DFT results

TiAl(101)/Al-terminated V2AlC(0001) (211 MAX type) / r2SCAN+rVV10 / work of separation: 3.11 J/m^2 / work of adhesion (limited to the metal's work of cohesion): 3.11 J/m^2 / Young contact angle θY: 58.6 deg / interfacial separation: 2.35 angstrom
Cu(111)/BaTe2(100) / r2SCAN+rVV10 (remark: this method failed a lab check: work of separation) / work of separation: 1.25 J/m^2
P42/mnm IrO2(100) on Cmcm CaSO4(100) / r2SCAN+rVV10 (remark: this method failed a lab check: work of separation) / work of separation: 0.483 J/m^2
Fe(100)/TaIr3(100) / r2SCAN+rVV10 / work of separation: 6.31 J/m^2 / minimum distance across the interface d_min: 2.58 angstrom / junction contact potential: -1.04 eV
Li(111)/LaCd(111), fit 4 / r2SCAN+rVV10 / work of separation: 1.48 J/m^2 / minimum distance across the interface d_min: 2.65 angstrom / junction contact potential: -0.676 eV
LaAsTe(100)/AlInN2(010) [wurtzite (10-10)] / r2SCAN+rVV10 / work of separation: 1.27 J/m^2 / minimum distance across the interface d_min: 2.45 angstrom / interface dipole Δ: -1.69 eV
TlI(001)/BeTe(110) / r2SCAN+rVV10 / work of separation: 0.375 J/m^2 / minimum distance across the interface d_min: 2.48 angstrom / interface dipole Δ: -1.06 eV
ZrRh3(110)/Mo3Si(110) / r2SCAN+rVV10 / work of separation: 5.65 J/m^2 / minimum distance across the interface d_min: 2.46 angstrom / junction contact potential: 0.567 eV
V(110)/TiO2(101) (rutile structure) / r2SCAN+rVV10 (remark: this method failed a lab check: a work of adhesion's change between two substrates) / work of separation: 3.32 J/m^2 / work of adhesion (limited to the metal's work of cohesion): 3.32 J/m^2 / Young contact angle θY: 82.3 deg
I4/mmm Gd2BiO2(001) on Pm-3m FeNi3(100) / r2SCAN+rVV10 / work of separation: 2.95 J/m^2 / minimum distance across the interface d_min: 2.87 angstrom / junction contact potential: -0.894 eV
MgWO4(010)/Ge(111), fit 2 / r2SCAN+rVV10 / work of separation: 0.539 J/m^2 / minimum distance across the interface d_min: 2.07 angstrom / interface dipole Δ: -0.760 eV
AuSn4(001)/CsCuO(110) / r2SCAN+rVV10 (remark: this method failed a lab check: work of separation) / work of separation: 0.341 J/m^2